Computed values

CrWSi4 (space group F222) by SevenNet-l3i5 (machine-learned potential) (remark: doubtful: the cell and its end members may not have kept one structure) → enthalpy of mixing ΔH$_{mix}$ from the Fddd end members CrSi$_{2}$ and WSi$_{2}$ 42.58 meV atom⁻¹